DFT results

| Formula | Case | Method | Remark | Result |
|---|---|---|---|---|
| regular Si-O bond near the interface of SiO2 on relaxed Si0.25Ge0.75(001) | 0.4 Å into the Si0.25Ge0.75 from interface 1, total charge 0, reaction: Si-O + H2 → Si-H + H-O | HSE06 + transition-state theory with a kT/h prefactor | one path at one site in one model; the products have a lower arrangement; not checked against measurements | common logarithm of the zero-point-corrected back-reaction rate in s⁻¹ at 125 °C 3.4; common logarithm of the zero-point-corrected back-reaction rate in s⁻¹ at 400 °C 7.5 |
| •N≡Ga3 dangling bond with an added F, near the interface of Si3N4 on polar-face Al0.25Ga0.75N | 1.0 Å deep in Al0.25Ga0.75N, interface 2, N-face (000-1) Al0.25Ga0.75N/Si3N4 | r2SCAN meta-GGA | one site in one model; the site was built around H, so may be tight; a lower structure may be missing; the passivant doesn't stay bonded at the defect; the defect moves or rebonds away from this site; its depth differs with its charge; not checked against measurements | F binding energy at fixed charge state q = -1 (free-atom reference, positive = bound) 2.76 eV; F binding energy relative to the gas-phase atom (positive when bound, EF midway between the VBM and CBM of Al0.25Ga0.75N) 2.76 eV; E_bind(F) (isolated-atom reference, exothermic positive, EF = E_CBM of Al0.25Ga0.75N) 4.08 eV |
| reaction 2 MoCl4(g) + 8/3 NH3(g) → Mo2N(s) + 5/6 N2(g) + 8 HCl(g) | - | r2SCAN+rVV10//rev-vdW-DF2 | this method missed its lab check, putting depositions too far uphill | reaction energy from total electronic energies 3.20 eV; ΔrG at 200 °C, pi = 1 bar for every gas 0.15 eV; ΔrG at 300 °C, pi = 1 bar for every gas -0.32 eV; ΔrG at 400 °C, pi = 1 bar for every gas -0.80 eV |
| gas-phase dissociative electron attachment e⁻ + Fe(CO)3(NCMe) → Fe(CO)2(NCMe)⁻ + CO | NCMe: acetonitrile | ωB97M-V//ωB97X-D3(BJ) | not checked against measurements; spin-contaminated | thermochemical threshold at 0 K -0.26 eV |
| initial complex of ScBr3 with SiF4 on the gas-phase ligand-exchange pathway to ScBr2F + SiBrF3 | singlet state | ωB97X-D3(BJ) | - | ΔS(298 K, 1 bar) relative to separated reactants -137.8 J/(mol K); Hirshfeld charge of the first reactant fragment -0.19 e |
| β-Ga2O3 | gallium monovacancy (V_Ga), fourfold-coordinated (tetrahedral) Ga site, net charge -3 | PBEsol (partly with r2SCAN force constants) + T-matrix | not checked against measurements; the defect's scattering is probably a little low; a charged defect's resonance can depend on the cell's size; the change in the bonds probably reaches beyond the atoms calculated; a lower structure may have been missed; this charge state may not be the stable one | frequency of the lowest phonon-scattering resonance, sharp or broad, determined from scattering phase shifts 3.0 THz |
| gaseous MgH(NiPr2) | name: (diisopropylamido)hydridomagnesium | ωB97M-V without VV10//ωB97X-D3(BJ) | - | permanent electric dipole moment 1.23 D |
| Ta_Si substitutional defect at the (114) symmetric [1-10]-tilt grain boundary in C11b WSi2 | 1 solute atom per 0.82 nm² | RPBE | not checked against measurements; the fracture surfaces are metastable | Rice-Wang strengthening energy per solute atom (positive = strengthening, negative = embrittling), solute in its most stable site on either fracture surface -0.17 eV |
| amorphous HfO2 with 6.7 OH groups/nm² | C atom (in C9H21O3Ti; bonded to 3 H and C; one of 6 alike) of the adsorbed product of the step O-H* + Ti(OiPr)4 → O-Ti(OiPr)3* + iPrOH, surface coverage 0.84 nm⁻² | r2SCAN ΔSCF on r2SCAN+rVV10 geometries | not checked against measurements; one small patch, and a learned potential made the glass; the product may have lower forms | core-level C 1s binding-energy shift (relative to C bonded to 3 H and C in gaseous Ti(OiPr)4) -0.71 eV; initial-state part of the C 1s shift (relative to C bonded to 3 H and C in gaseous Ti(OiPr)4) -0.02 eV; final-state (screening) part of the C 1s shift (relative to C bonded to 3 H and C in gaseous Ti(OiPr)4) -0.69 eV |
| shorted metal/ferroelectric/metal capacitor with a tetragonal BaTiO3 (001) film (space group P4mm) between a SrO-ended SrRuO3(001) bottom contact and a Pd(001) top contact | slab of 17 cation planes, TiO2-terminated, cubic perovskite SrRuO3 and fcc Pd strained to fit the film, sharp single-domain model, P directed toward the bottom interface | TASK on r2SCAN+rVV10 geometries | the same calculation in HSE06 missed its lab check; sensitive to spin; a band edge is near the Fermi level in r2SCAN+rVV10, so carriers may spill into the film | n-type Schottky barrier with polarisation pointing away from the interface 0.66 eV; electron barrier height for polarization directed toward the interface 0.27 eV; hole Schottky barrier height with polarization pointing away from the interface 1.95 eV; Schottky barrier for holes ΦBp (P toward the contact) 2.34 eV |
| reaction Si2H6* + Cl* → SiH3SiH2* + HCl* on Si-terminated tetragonal MoSi2(112) precovered with 4.8 Cl per nm² | cell cross-section 1.24 nm^2 | r2SCAN+rVV10//rev-vdW-DF2 | the same calculation in rev-vdW-DF2 missed its lab check on clean surfaces' barriers; the surface itself rearranges; the layer rearranges into a higher form than its reference, and a lower one may exist | barrier height from the separately adsorbed reactants 1.35 eV; Ea,rev (from separately adsorbed products) 0.79 eV; ΔEa,app (covered − clean), with gas-phase reference states 0.51 eV |
| initially clean a-InGaZnO4 carrying 7.7 HF per square nanometre | recoil ejection of H2O from the surface, recoil: 1.765 eV to whole H2O, direction: outward normal, surface attachment: 1 O-Zn bond, depth of group's O below highest atom: 0.65 Å, cell: 1.16 nm², temperature: 0 K, one trajectory | r2SCAN molecular dynamics | may be off, as the trajectory didn't conserve energy well; a learned potential made the glass | restoring force on H2O at 13.3 fs 1.05 eV/Å; restoring force on H2O at 26.8 fs 0.64 eV/Å; restoring force on H2O at 44.8 fs 0.34 eV/Å; restoring force on H2O at 64.3 fs 0.21 eV/Å; restoring force on H2O at 85.3 fs 0.13 eV/Å; restoring force on H2O at 109.3 fs 0.10 eV/Å |
| Ge-doped (10-12)[1-210] symmetric tilt GB in hcp Ru | 1 solute atom per 0.69 nm² | GGA-PBEsol | the same calculation in r2SCAN missed its lab check | minimum segregation energy over all sites, relative to a substitutional site in bulk Ru (negative if bound) -0.84 eV |
| aqueous cleavage of the Si-Si bond of SiF3-SiH2BH3⁻ (a cluster model of boron-doped silicon) by F⁻ | 3 additional explicit H₂O, etchant at 1 mol L⁻¹, associative reaction path | r2SCAN-D4/SMD//B3LYP-D4 | this method missed its lab check; no saddle was found, so a constrained structure stands in for it; in ωB97M-V/SMD it lies below a neighboring minimum, so is no barrier from that side; continuum solvation is poor at so high a charge | Gibbs free energy change at 25 °C from the separated reactants to transition state 1 (Si-F bond-forming step) 35.3 kJ mol⁻¹ |
| gas-phase exchange reaction between SiHCl3 and Si(CH3)3N(CH3)2 to form SiHCl2N(CH3)2 + SiCl(CH3)3 | - | r2SCAN-D4//ωB97X-D3(BJ) | not checked against measurements | molar reaction enthalpy ΔrH at T = 298 K -41.4 kJ mol⁻¹ |
| AlN | germanium-vacancy pair (Ge_{Al}–V_{Al}), net charge -1, electron spin 1/2, roughly Cs local symmetry | HSE06 hybrid DFT | - | spin population summed over all Al atoms 0.00 electrons; spin population summed over all Ge atoms 0.00 electrons; spin population summed over all N atoms 1.00 electrons |
| the gas-phase ligand exchange WBr5 + GeH4 → WHBr4 + GeH3Br | - | ωB97X-D3(BJ) | - | distance between the newly bonded W and H atoms in the first product 1.67 Å; Mayer bond order between the newly bonded W and H atoms in the first product 0.91; partial atomic charge (Hirshfeld) on W in product 1 0.38 e; r(Ge–Br) for the bond formed in the second product 2.30 Å; Ge-Br Mayer BO (bond formed, product 2) 1.01; Ge Hirshfeld charge (product 2) 0.30 e |
| reaction in which H2O2 in water oxidizes the cadmium–sulfur bond of the CdS model cluster Cd(OH)(H2O)2-SH | 1 M etchant, +3 explicit H2O, multi-step oxidation | ωB97M-V/SMD//B3LYP-D4 | this method missed its lab check; includes the metal's uptake of water; the metal may hold too few waters | Eel(reactant complex) − Eel(separated reactants) -83.6 kJ mol⁻¹; electronic energy of the first transition state relative to the separated reactants (Cd-O forms and Cd-O breaks) -60.2 kJ/mol; electronic energy ΔE of the intact-bond intermediate with a new non-aqua ligand on the metal, measured from the isolated reactants -79.7 kJ mol⁻¹; electronic energy ΔE of the product complex referenced to the free reactants -212.3 kJ mol⁻¹ |
| (101) facet of anatase TiO2, fluorinated with 10.3 F per nm² | reaction Ti* + 4 F* + 3 HNMe2(g) → Ti vacancy + TiF(NMe2)3(g) + 3 HF(g) at a top Ti atom (originally bonded to 4 O and 2 F), 1.16 nm^2 surface supercell | ωB97M-V//r2SCAN+rVV10 | r2SCAN+rVV10 missed its lab check on which materials etch | ΔE_rxn per atom removed (overall reaction) 6.43 eV |
| SiH2Cl2(ads) → SiH2Cl(ads) + Cl(ads) on Mo3Si(110) (Si termination, Br precoverage 7.4 nm⁻²) | cell cross-section 1.35 nm^2 | rev-vdW-DF2 | not checked against measurements | energy change of the surface reaction, each species adsorbed on its own 1.27 eV |
| elementary step N2O* → N2* + O* on O-covered Mo(110) with 10.7 preadsorbed O atoms per nm² | cell cross-section 1.12 nm^2 | harmonic transition-state theory on r2SCAN+rVV10//rev-vdW-DF2 | the same calculation in rev-vdW-DF2 missed its lab check on clean surfaces' barriers; the layer rearranges into a higher form than its reference, and a lower one may exist; an adsorbed state may be short-lived; it may split as it lands; the layer has a lower arrangement that the search missed | log10 of the forward rate coefficient in s⁻¹ at 200 °C 11.6; log10 of the forward rate coefficient in s⁻¹ at 300 °C 11.9; log10 of the forward rate coefficient in s⁻¹ at 400 °C 12.1 |
| the aqueous cleavage of the Ti-O bond of Ti(OH)3-OTi(OH)3 (a cluster model of TiO2) by F⁻ | 1 further explicit water, etchant at 1 mol/L, a path on which the metal first binds the new group | LC-ωPBE-D3(BJ)/SMD//B3LYP-D4 | this method missed its lab check; the metal has fewer neighbors than in many solids, so may react far more easily than its film; the metal may hold too few waters; with so few waters the barrier may be far off; ωB97M-V's barriers on metals are below measured ones; forms with a further bridge, which can be much lower, were left out | ΔG‡(25 °C, largest rise from reactants or any earlier minimum) 43.4 kJ mol⁻¹; base-10 logarithm of the per-bond Eyring rate in s⁻¹ at 25 °C and an etchant concentration of 1 mol L⁻¹ 5.2 |
| gas-phase dissociation LaH(iPr)2 → La(iPr)2 + H | - | r2SCAN-D4//ωB97X-D3(BJ) | not checked against measurements | 0 K bond dissociation energy 2.87 eV |
| A-La2O3 | chromium on the lanthanum site (Cr_{La}), charge +1, spin 1, about C3v symmetry, nucleus: La with 7 O at 2.36 to 2.67 Å, 3.98 Å from the atom with the most spin, mean of 6 alike | PBEsol on HSE06 geometries | hardly checked against measurements for such a metal; the isotropic part lacks core polarization | A_iso(¹³⁹La) -0.74 MHz; anisotropic ¹³⁹La hyperfine coupling constant b (A∥ = a + 2b) -0.32 MHz |